{"formula": "trigonal AlMoN2", "sg": "#156", "xc": "PET-OMAD-S (machine-learned potential)", "remark": "without LO-TO splitting", "highest zone-center phonon frequency [cm-1]": 768}
{"formula": "hexagonal Co9Mo", "sg": "#187", "case": "biaxial ε_∥ = -0.8%, (0001) plane", "xc": "DFT-PBEsol", "volume [Å³/atom]": 10.8}
{"formula": "rhombohedral AlCuO2", "sg": "#160", "xc": "MACE-MPA-0 (machine-learned potential)", "shear modulus (Hill average) [GPa]": 32.41, "Young's modulus (Hill average) [GPa]": 88.59, "elastic constant C11 [GPa]": 201.8, "elastic constant C12 [GPa]": 109.9, "elastic constant C13 [GPa]": 80.07, "elastic constant C33 [GPa]": 114.3}
{"formula": "WSiGe2", "sg": "P-4m2", "xc": "DFT (LDA)", "density of states within about 0.2 eV of the Fermi level [states/eV per atom]": 0.965, "mean Fermi velocity [10⁵ m/s]": 3.168}